- isolated Ni adatom on a freestanding 2H-phase WS2 monolayer biaxially stretched by 4%: rev-vdW-DF2 (remark: such values missed their lab check) donor level (+1/0) above Ev -0.26 eV, donor level (+1/0) below Ec 1.27 eV, ε(+1/0) vs. vacuum -6.00 eV
- sapphire (aluminium oxide), (Mg_Al–V_Al) defect complex, in its lowest form at each charge: DFT-r2SCAN (remark: the pair may not be bound; not checked against measurements) triple acceptor level (−2/−3) above Ev 1.22 eV, pressure coefficient of the (-2/-3) transition level relative to the valence band maximum 12 meV/GPa, d(EC − ET)/dp, -2/-3 level 38 meV/GPa
- zircon-type hafnium orthosilicate, point defect Ni_Hf, net spin 3 μB at charge +1 and 2 μB at charge 0: DFT-r2SCAN (remark: the spin is unsure; this method missed its lab check) donor level (+1/0) above Ev 0.61 eV, donor level (+1/0) below Ec 5.38 eV
- ferroelectric orthorhombic zirconium oxide, point defect Fe_i: DD-RSH-CAM (remark: a lower state may be missing; less sure for a partly filled d or f shell; a charge may not be stable; an unsure finite-size correction; the carriers may be the host's own; this method missed its lab check) transition level (+5/+4) above Ev 0.10 eV, transition level (+5/+4) below Ec 6.37 eV
- zirconium orthosilicate (ZrSiO4) (space group I4_1/amd), point defect N_O, net spin 1 μB at charge 0 and 0 μB at charge -1: DD-r2SCAN acceptor level (0/−1) above Ev 3.27 eV, acceptor level (0/−1) below Ec 4.41 eV
- cubic Y2O3 (space group Ia-3), Sb on Y's site, on the Y site with 6 O neighbours at a mean 2.28 Å, net spin 0 μB at charge +2 and 1 μB at charge +1: DD-r2SCAN (remark: one charge is never the lowest (negative U)) double donor level (+2/+1) above Ev 4.54 eV, double donor level (+2/+1) below Ec 2.27 eV
- hafnium zirconate (HfZrO4) (space group Cmmm), point defect Pt_Hf: DD-RSH-CAM (remark: spin-orbit coupling matters here, and is left out; less sure for a partly filled d or f shell) transition level (+2/0) above Ev 1.40 eV, transition level (+2/0) below Ec 5.12 eV, transition level (−2/−4) above Ev 4.79 eV, transition level (−2/−4) below Ec 1.73 eV
- β-trisilicon tetranitride, (Hf_Si–Hf_Si) defect complex, in its lowest form at each charge: DD-r2SCAN (remark: not checked against measurements) double acceptor level (−1/−2) above Ev 5.51 eV, pressure coefficient of the (-1/-2) transition level relative to the valence band maximum -6 meV/GPa, d(EC − ET)/dp, -1/-2 level 20 meV/GPa
- InAl3As4 (space group P-43m), point defect Na_In, an ordered alloy: r2SCAN with HSE06 band edges + a polaron self-interaction correction (remark: not converged with the cell's size; may be too deep; a charge may not be stable) double acceptor level (−1/−2) above Ev 0.95 eV, double acceptor level (−1/−2) below Ec 1.20 eV
- carbon (C) (space group Fd-3m), point defect Nb_C, net spin 1 μB at charge 0 and 2 μB at charge -1: DFT-HSE06 acceptor level (0/−1) above Ev 3.68 eV, acceptor level (0/−1) below Ec 1.61 eV
- wurtzite GaN (space group P63mc), B on Ga's site next to Li on Ga's site, net spin 1 μB at charge -1 and 0 μB at charge -2: DFT-HSE06 double acceptor level (−1/−2) above Ev 1.39 eV, double acceptor level (−1/−2) below Ec 1.82 eV
- Ga7AlAs8 (space group F-43m), point defect Na_Ga, an ordered alloy, on the 24g site with 4 As neighbours at a mean 2.46 Å: DD-RSH-CAM (remark: a lower state may be missing; spin-orbit coupling matters here, and is left out; may be too deep) acceptor level (0/−1) above Ev 0.37 eV, acceptor level (0/−1) below Ec 1.34 eV